Calculated properties

We ran PET-MAD-S 1.6 (machine-learned potential) on orthorhombic PdSiSe [Pca2_1] (remark: without LO-TO splitting) and found that its highest-frequency Γ mode without LO–TO splitting is 364 1/cm.
We ran r²SCAN on NbMo7 [P4/mmm] (at 10 GPa) and found that its average DOS within approximately ±0.2 eV of the Fermi level is 0.498 states/eV per atom.
When cubic LiGaC4N4 [P-43m] is calculated with WC, the stiffness matrix element C44 is 4.73 GPa, the ν_VRH is 0.445, the isotropic aggregate V_P is 4.588 km/s, the transverse elastic wave velocity in the polycrystal is 1.449 km/s and the elastic Debye temperature θ_D is 177.8 K.
When tetragonal Cr4NbGa3 [I4/mmm] is calculated with r²SCAN, the crystal density is 7.406 g/cm^3, the mean distance to the closest neighbouring atom is 2.617 angstrom, the a-axis lattice constant is 4.313 angstrom, the unit-cell parameter c is 12.29 angstrom and the mean Cr-site bond distance (CN = 14) is 2.824 angstrom.